Computed values

[PBE+D3] GeSiO₄ in Cmmm, Bi on the Si site, on 1 of 4 sublattice sites: ΔE_sub = 7.52 eV
[revPBE] SnGeSiN₄ in Imma, Sb on the Ge site, on 1 of 4 sublattice sites (remark: doubtful: it includes the strain energy of another functional's geometry): ΔE_sub = 2.53 eV
[optB88-vdW] SnGeSeTe in R3m, I substituting for Te, 1 in 7 (remark: doubtful: it relaxed to a cell whose proportions differ from the given one's by over 8%): ΔE_sub = 0.11 eV
[PET-OMat-S (machine-learned potential)] In₆PAs₃Sb₂ in Cm, Cd on the In site (site 2 of 6), on 1 of 12 sublattice sites: ΔE_sub = 0.10 eV
[DFT (r2SCAN)] Cd₄SeTe₃ in Pm, Ga on the Cd site (site 2 of 4), on 1 of 16 sublattice sites: ΔE_sub = 1.23 eV
[SevenNet-0 (machine-learned potential)] ScAlO3 in R32, Zn substituting for Al, 1 in 8: ΔE_sub = 4.92 eV
[DFT (r2SCAN)] LaY₂AlO₆ in R3, Bi on the Y site (site 1 of 2), on 1 of 6 sublattice sites: ΔE_sub = 6.72 eV
[PBE+D3(BJ)] PtSeTe in P3m1, Br on the Se site, on 1 of 9 sublattice sites: ΔE_sub = 0.35 eV
[DFT (PBEsol)] Mg₄ZnO₅ in R-3m, Cl on the O site (site 3 of 3), on 1 of 20 sublattice sites (remark: doubtful: it includes the strain energy of another functional's geometry): ΔE_sub = 5.59 eV
[MACE-MPA-0 (machine-learned potential)] TiTaNbC₃ in P3m1, Sn on the Ta site, on 1 of 4 sublattice sites: ΔE_sub = 5.48 eV
[MACE-MPA-0 (machine-learned potential)] ZnS in R3m, Br on the S site, 1-in-16 doping, with -1% equibiaxial strain parallel to (111): ΔE_sub = 0.48 eV
[DFT (PBEsol)] GeCu₂O₄ in Fddd, Al on the Ge site, on 1 of 4 sublattice sites: ΔE_sub = -2.48 eV
[PET-OMat-S+D3(BJ) (machine-learned potential)] SnSi3C4 in P3m1, Sc substituting for Sn, under +1.5% of biaxial strain in the (0001) plane (on the ordered crystal's own axes), 1 in 4: ΔE_sub = -0.80 eV
[DFT (PBE)] Ba2SnO4 in Pbam, In substituting for Sn, 1 in 4: ΔE_sub = 1.89 eV
[DFT (r2SCAN)] GaSc₃O₆ in R-3, Pb on the Sc site (site 1 of 2), on 1 of 12 sublattice sites: ΔE_sub = 8.35 eV
[PET-OMAD-S (machine-learned potential)] Cs₂GeCS in P-6m2, Sb on the Ge site, on 1 of 7 sublattice sites: ΔE_sub = 0.30 eV
[MACE-MPA-0 (machine-learned potential)] HgBa₂CuO₄ in P4/mmm, Ag on the Hg site, on 1 of 4 sublattice sites: ΔE_sub = 0.57 eV
[vdW-DF-cx] WMoSe₂Te₂ in P-6m2, I on the Se site, on 1 of 8 sublattice sites (remark: doubtful: it includes the strain energy of another functional's geometry): ΔE_sub = 1.32 eV
[rev-vdW-DF2] Nb₂CS₂ in R-3m, Cl on the S site, on 1 of 14 sublattice sites: ΔE_sub = -0.46 eV
[DFT (PBE)] AlBAs₂ in R3m, Ge on the B site, on 1 of 7 sublattice sites: ΔE_sub = -0.42 eV
[PET-OMat-S (machine-learned potential)] KBa4Sb3O in Fmmm, Y substituting for Ba, 1 in 16: ΔE_sub = 0.14 eV
[DFT (PBEsol)] AgAlS₂ in P3m1, Cd on the Al site, on 1 of 9 sublattice sites: ΔE_sub = 2.55 eV
[DFT (PBEsol)] Al₂Ga₂SiO₈ in C2/m, Ge on the Ga site, on 1 of 4 sublattice sites (remark: doubtful: it includes the strain energy of another functional's geometry): ΔE_sub = 2.76 eV
[PBE+D3(BJ)] SbNbS₄ in P-6m2, Ti on the Nb site, on 1 of 4 sublattice sites: ΔE_sub = -0.15 eV